Calculated properties

At the r²SCAN ΔSCF level, an O atom (of a hydroxyl; neighbours Ga at 1.99 Å (which has 5 O), In at 2.25 Å (6 O), In at 2.28 Å (6 O); H at 1.008 Å; 1.01 Å from the defect) at interstitial H (charge +1; as a hydroxyl; nearest metals In at 2.6 Å, In at 2.6 Å, Ga at 2.6 Å, Ga at 2.7 Å and In at 3.0 Å) in amorphous InGaZnO_x (In/Ga/Zn molar ratio 3/2/1) (remark: a learned potential made the glass; without the cell's charged background, about 0.2 eV higher per unit of positive charge) shows an O 1s core-level binding energy shift relative to the O average in the defect-free film of 1.36 eV.

According to LAK ΔSCF on r²SCAN geometries, an O atom (neighbours Ga at 1.93 Å (which has 4 O), Zn at 1.93 Å (4 O), In at 2.10 Å (5 O), Zn at 2.34 Å (5 O); H at 2.04 Å; 1.78 Å from the defect) at an O vacancy with one H 3.7 Å away (charge -1; as H on metal; the missing O was bonded to 1 In, 1 Ga and 2 Zn; the metals nearest to the vacant site are Ga at 1.2 Å, Ga at 1.7 Å, Ga at 2.8 Å, Zn at 3.0 Å and In at 3.3 Å) in a-InGaZnO4 (cooling rate 3 K/ps) (remark: not checked against measurements; a learned potential made the glass; it may ionize in a larger cell; metals trap two of the electrons, and in HSE06 such forms are almost never as stable as charge +1; without the cell's charged background, about 0.2 eV higher per unit of positive charge) has an O 1s core-level binding energy shift relative to the O average in the defect-free film of -0.80 eV.

According to r²SCAN ΔSCF, the O atom (of those within 4 Å) whose 1s level changes most at an O vacancy (charge +2) in amorphous InGaZnO_x (In/Ga/Zn molar ratio 1/2/1) (remark: not checked against measurements; a learned potential made the glass; without the cell's charged background, about 0.2 eV higher per unit of positive charge; some sites aren't minima in HSE06; some sites include a lasting rearrangement of the glass) has a mean O 1s binding energy of 34 sites minus that of all O atoms in the defect-free film of 0.47 eV, an O 1s core-level binding energy shift relative to the O average in the defect-free film (minimum over 34 sites) of -0.48 eV, an O 1s core-level shift (CLS) from the mean O 1s BE of the defect-free film, maximum across 34 sites of 1.44 eV, an average O 1s BE shift for the 6 sites with 2 Ga and 1 Zn nearest neighbors (vs. the O mean in the defect-free film) of 0.57 eV, an average O 1s BE shift for the 3 sites with 2 Ga and 2 Zn nearest neighbors (vs. the O mean in the defect-free film) of 0.74 eV and a mean O 1s core-level binding-energy shift over the 3 sites bonded to 3 Ga (relative to the O mean in the defect-free film) of 0.83 eV.

According to PBEsol ΔSCF on r²SCAN geometries, the Ca_{Al}–V_{O} pair in alpha-alumina (charge -1, atom: O with 3 Al at 1.79 to 1.91 Å and 1 Ca at 2.10 Å, 2.1 Å from the defect) (remark: such values missed their lab check) has an O 1s XPS chemical shift relative to the defect-free host of -1.07 eV.

At the LAK ΔSCF on r²SCAN geometries level, an O atom (neighbours Ga at 1.88 Å (which has 4 O), Zn at 1.93 Å (4 O), Zn at 2.09 Å (4 O), Zn at 2.10 Å (4 O); 1.54 Å from the defect) at an O vacancy (charge +2; the missing O was bonded to 1 Ga and 3 Zn; nearest metals Zn at 1.8 Å, Zn at 2.1 Å, Zn at 2.3 Å, Ga at 2.5 Å and Zn at 3.2 Å) in a-GaZnO (Ga:Zn = 1:5) (remark: not checked against measurements; a learned potential made the glass; without the cell's charged background, about 0.2 eV higher per unit of positive charge) shows an O 1s core-level binding energy shift relative to the O average in the defect-free film of 0.64 eV.

According to LAK ΔSCF on r²SCAN geometries, an O atom (of a hydroxyl; neighbours Zn at 1.90 Å (which has 4 O), Zn at 2.06 Å (4 O), In at 2.32 Å (6 O); H at 1.008 Å; 1.01 Å from the defect) at interstitial H (charge +1; as a hydroxyl; nearest metals Zn at 2.4 Å, Zn at 2.6 Å, Zn at 2.8 Å, Ga at 2.9 Å and In at 3.0 Å) in amorphous InGaZnO_x (In/Ga/Zn molar ratio 1/1/2) (remark: a learned potential made the glass; includes a lasting rearrangement of the glass; without the cell's charged background, about 0.2 eV higher per unit of positive charge) has an O 1s core-level binding energy shift relative to the O average in the defect-free film of 1.59 eV.

At the HSE06 ΔSCF level, an O atom (bonded to 1 Si at 1.63 Å and 1 Hf at 1.97 Å with an angle of 142°; 0.8 Å from the defect's centre; 0.8 Å into the amorphous SiO2 from the SiO2/Hf0.5Zr0.5O2 interface nearest the channel's lower face) at an O vacancy (charge 0; 0.8 Å into the amorphous SiO2 from the SiO2/Hf0.5Zr0.5O2 interface nearest the channel's lower face) in a stack of Hf0.5Zr0.5O2 on SiO2/Si(001) (remark: atoms' shifts narrowly missed their lab check; one small model of the interface; atoms move off their sites) shows an O 1s CLS vs. the same atom with the defect absent of -1.57 eV.

At the PBEsol ΔSCF on r²SCAN+rVV10 geometries level, an O atom (in O2; bonded to O, and to Si of the surface) of reacted O3 (split into O2 (on Si) and H2NO (with NH2 from the slab, with no bond to the surface)) on a-Si2N2O whose surface holds 1.7 NH2, 3.4 OH and 3.4 NH per nm² (coverage 0.85 per nm²) (remark: not checked against measurements; one small patch, and a learned potential made the glass; the surface is metastable, as it has a lower form; other products may be lower) shows a ΔBE(O 1s) vs. O bonded to O in O3(g) of -3.60 eV.

At the r²SCAN ΔSCF on HSE06 geometries level, an O atom (bonded to 3 Al at 1.72 to 1.88 Å and 1 Zn at 2.08 Å; 2.4 Å from the defect's centre; 2.0 Å into the amorphous Al2O3 from the interface) at an O vacancy (charge +2; 0.1 Å into the amorphous Al2O3 from the interface) in a stack of amorphous Al2O3/amorphous InGaZn4O7 heterostructure (remark: atoms' shifts narrowly missed their lab check; one small model of the interface; includes a wider rearrangement of the stack) shows an O 1s CLS vs. the same atom with the defect absent of 0.35 eV.

According to PBEsol ΔSCF on HSE06 geometries, an O atom (bonded to 2 Al at 1.76 to 1.86 Å and 1 Ga at 2.12 Å; 2.5 Å from the defect's centre; 1.2 Å into the amorphous Al2O3 from the interface) at interstitial H (charge -1; 1.1 Å into the amorphous Al2O3 from the interface) in a stack of a-Al2O3 on (-201)-oriented β-Ga2O3 (remark: atoms' shifts narrowly missed their lab check; one small model of the interface; the glass has partly ordered; includes this model's interface dipole) has a ΔBE of the O 1s level relative to the mean β-Ga2O3 line without the defect of -0.59 eV, an initial-state part of the O 1s shift (relative to the mean line inside the β-Ga2O3 without the defect) of -1.11 eV and a final-state (screening) part of the O 1s shift (relative to the mean line inside the β-Ga2O3 without the defect) of 0.52 eV.

At the HSE06 ΔSCF on r²SCAN geometries level, an O atom (neighbours Ga at 1.88 Å (which has 5 O), Ga at 1.92 Å (5 O), In at 2.06 Å (5 O)) in amorphous In-Ga oxide (In:Ga = 1:2) (defect-free, quenched sample 8) (remark: not checked against measurements; a learned potential made the glass) shows an O 1s core-level binding energy shift relative to the O average in the defect-free film of -0.17 eV.

At the HSE06 ΔSCF level, an O atom (bonded to 2 Al at 1.76 to 1.86 Å and 1 Ga at 1.83 Å; 3.3 Å from the defect's centre; 0.1 Å into the amorphous Al2O3 from the interface) at an O vacancy with added NH (charge 0; 0.6 Å into the amorphous Al2O3 from the interface) in a stack of amorphous Al2O3 on amorphous InGa3Zn2O8 (remark: atoms' shifts narrowly missed their lab check; one small model of the interface; includes a wider rearrangement of the stack) shows an O 1s CLS vs. the same atom with the defect absent of 0.48 eV.

According to PBEsol ΔSCF on HSE06 geometries, an O atom (bonded to 3 Al at 1.75 to 1.86 Å; 2.6 Å from the defect's centre; 4.9 Å into the amorphous Al2O3 from the interface) at an O vacancy with added H (charge +3; 4.7 Å into the amorphous Al2O3 from the interface) in a stack of amorphous Al2O3/amorphous In3GaZn2O8 heterostructure (remark: atoms' shifts narrowly missed their lab check; one small model of the interface; includes a wider rearrangement of the stack; atoms move off their sites; the passivant doesn't stay bonded at the defect) has an O 1s CLS vs. the same atom with the defect absent of 2.02 eV, an initial-state O 1s binding energy shift relative to the same atom in the defect-free structure of 2.01 eV and a final-state (screening) contribution to the O 1s binding energy shift relative to the same atom in the defect-free structure of 0.01 eV.

According to r²SCAN ΔSCF, an O atom (bonded to 1 Zr at 2.02 Å and 3 Ti at 2.09 to 2.11 Å; 3.0 Å from the defect's centre; 1.1 Å outside the electrode's outer plane that the polarization points towards) at interstitial N (1.4 Å outside the electrode's outer plane that the polarization points towards) in a stack of TiN(111)–Hf0.5Zr0.5O2–TiN(111) sandwich structure with Hf0.5Zr0.5O2 in the orthorhombic phase (remark: atoms' shifts narrowly missed their lab check; one small model of the interface; the stack's own moments are left out; the shift's zero is unsure by a few tenths of an eV) has a chemical shift of the O 1s line relative to its mean in defect-free orthorhombic Hf0.5Zr0.5O2 3 to 5.5 Å from the metal of -0.33 eV.

At the LAK ΔSCF on r²SCAN geometries level, an O atom (neighbours Ga at 1.90 Å (which has 4 O), In at 2.09 Å (5 O), In at 2.22 Å (6 O), In at 2.43 Å (6 O); 2.0 Å from the defect) at an O vacancy (charge +2; the missing O was bonded to 2 In and 1 Ga; nearest metals Ga at 1.7 Å, In at 2.1 Å, In at 2.3 Å, In at 3.2 Å and Ga at 3.3 Å) in amorphous InGaZnO_x (In/Ga/Zn molar ratio 3/1/1) (remark: not checked against measurements; a learned potential made the glass; without the cell's charged background, about 0.2 eV higher per unit of positive charge) shows an O 1s core-level binding energy shift relative to the O average in the defect-free film of 0.82 eV.

At the PBEsol ΔSCF on r²SCAN geometries level, a vacancy of O next to interstitial H in cubic Sc2O3 in Ia-3 (charge -1, atom: O with 4 Sc at 2.02 to 2.12 Å, 2.3 Å from the defect) (remark: such values missed their lab check) shows an O 1s XPS chemical shift relative to the defect-free host of -0.38 eV.